1. SnGeO4 in P21/c, (010) surface, 9.3 Å film: SCAN calculated band gap 2.22 eV
2. SrGeMoO6 in P312: GGA-PBE calculated band gap 1.88 eV
3. Y2ScGaAlN5 in Cm: LAK calculated band gap 1.66 eV
4. SnSiO4(110) in I4_1/amd, #141, t_film = 7.0 Å: GGA-PBE calculated band gap 1.73 eV
5. Sb4S3Te3 in Cm, #8, free-standing 2D crystal, 1-layer: r2SCAN+D4 calculated band gap 1.06 eV
6. wurtzite aluminum phosphide: HSE calculated band gap 2.71 eV [expt.: AlP (F-43m): band gap 2.43 eV]
7. InAl2NP2(11-20) in P3m1, #156, t_film = 5.6 Å: HSEsol calculated band gap 1.40 eV
8. TaMn in Cmmm, (100) surface, 8.0 Å film: GGA-PBE calculated band gap 0.00 eV